formula, symmetry, case, functional, remark, result
Al₃N₄Y, Cm, "erbium atom occupying an yttrium lattice site (ErY), alloy with ordered site occupancies", r2SCAN meta-GGA, -, "distance from the Er atom to its nearest neighbour, N (charge +1) 2.10 Å; displacement of the Er atom from the lattice site (charge +1) 0.09 Å"
Si2CN4, Aea2, Er on C's site, HSE06 hybrid DFT, this charge state isn't settled, "distance from the Er atom to its nearest neighbour, N (charge 0) 2.04 Å; displacement of the Er atom from the lattice site (charge 0) 1.72 Å; distance from the Er atom to its nearest neighbour, N (charge -1) 1.99 Å; displacement of the Er atom from the lattice site (charge -1) 1.83 Å; distance from the Er atom to its nearest neighbour, N (charge -2) 2.03 Å; displacement of the Er atom from the lattice site (charge -2) 1.81 Å"